Calculated properties

| Compound | Case | Functional | Remark | ¹¹⁵In NMR quadrupolar coupling parameter C_Q [MHz] |
|---|---|---|---|---|
| amorphous InGaZnO₄ | In atom (bonded to 5 O; 2.52 Å from the defect) at interstitial H (charge +1; as a hydroxyl; nearest metals In at 2.5 Å, Ga at 2.6 Å, Ga at 2.7 Å, Zn at 2.7 Å and In at 3.0 Å) | HSE06 on r2SCAN geometries | such values missed their lab check, which had only other elements; a learned potential made the glass | 226 |